DFT results

Crystal; Symmetry; Case; Theory; Remark; Result
Al2Co5Ti3; P4/mmm, No. 123; (101) face, 11.4 Å thick film; r²SCAN; doubtful; "average DOS within approximately ±0.2 eV of the Fermi level 0.395 states/eV per atom; spin polarisation near the Fermi level 36.37 %; maximum local spin moment 1.346 μ_B"
CrLaP2O8; P-3, No. 147; -; HSE06; -; "calculated largest gap near EF 5.328 eV; calculated highest occupied to lowest unoccupied eigenvalue gap 5.328 eV; maximum local spin moment 2.586 μ_B"
Mg3ZnCd2Se3Te3; Cm; -; MS-B86bl; -; ΔEf -0.82 eV atom⁻¹
Bi4S5Se; C2/m; (010) surface, 6.1 Å film; PBEsol+D3; -; calculated min. direct gap 0.733 eV
Sn3NiIr2Sc3; P-62m, No. 189; -; WC; doubtful; average DOS within approximately ±0.4 eV of the Fermi level 0.323 states/eV per atom
ZrCu2S3; -; nanosheet; HSE12; -; IP 6.18 eV
Ni12WRe2; I4/m, No. 87; -; HSE06; -; cell volume per atom 11.1 A^3/atom
Al5CuPtCo; P4mm, No. 99; (110) face, 8.0 Å thick film; r²SCAN; -; surface energy γ 1.45 J m-2
Ta3Mo; I4/mmm; (100) surface, 11.5 Å film; LDA; doubtful: it includes the strain energy of another functional's geometry; surface energy γ 2.99 J m-2
Ni4CaSi2; I4/mcm, No. 140; (101) face, 7.6 Å thick film; PBEsol; -; average DOS within approximately ±0.2 eV of the Fermi level 0.614 states/eV per atom
PdRuTi4; P4/mmm, No. 123; (101) face, 8.7 Å thick film; r²SCAN; -; "average nearest-neighbor distance 2.607 angstrom; z_max − z_min of the slab's atomic positions 7.662 angstrom; minimum atomic pair distance r_min 2.415 angstrom"
delafossite InAgO2; -; Ir-for-In substitution, on 1 of 7 sublattice sites; PET-OMat-S+D3(BJ) (machine-learned potential); -; substitution energy 2.92 eV
GaAl3N2As2; Pm; -; LDA; -; average DOS within approximately ±0.4 eV of the Fermi level 0.055 states/eV per atom
Co4NiAl3; R3m; -; PBEsol; -; "average DOS within approximately ±0.2 eV of the Fermi level 0.946 states/eV per atom; spin polarisation near the Fermi level -46.20 %; maximum local spin moment 1.754 μ_B"
Al2InSc3N6; Cm, No. 8; -; r²SCAN; -; calculated band gap 2.47 eV
PdIr2Fe; R-3m, No. 166; (11-20) face, 4.0 Å thick film; vdW-DF; -; work function Φ 4.31 eV
IrHf2Si2; C2/m, No. 12; Zn-for-Si substitution, on 1 of 12 sublattice sites; PBEsol; -; average DOS within approximately ±0.4 eV of the Fermi level 0.347 states/eV per atom
CdCuGd; P-62m, No. 189; (10-10) face, 6.4 Å thick film; r²SCAN; -; work function Φ 3.21 eV
HgZnGeTe4; C2, No. 5; -; MS0; doubtful: it includes the strain energy of another functional's geometry; formation energy referenced to the I-4 phases of Hg2GeTe4 and Zn2GeTe4 9.663 meV atom⁻¹
TiVO3; P1; Hf substituting for Ti (site 3 of 4), 1 in 8; WC; not the ground state; "average DOS within approximately ±0.4 eV of the Fermi level 0.542 states/eV per atom; spin polarisation near the Fermi level 22.00 %; net spin magnetization integrated over the cell 14.13 μ_B; maximum local spin moment 1.957 μ_B"
Ba2CuF6; Cmce; -; r2SCAN+D3(BJ)-ATM; -; maximum local spin moment 0.768 μ_B
HfZr2N; C2/m; -; OFR2; -; average DOS within approximately ±0.4 eV of the Fermi level 0.576 states/eV per atom
In2Te3; P1, No. 1; nanosheet, 1L nanosheet; LDA; -; EA 4.61 eV
Co3CrS4; P-43m, No. 215; -; r²SCAN; -; cell volume per atom 16.4 A^3/atom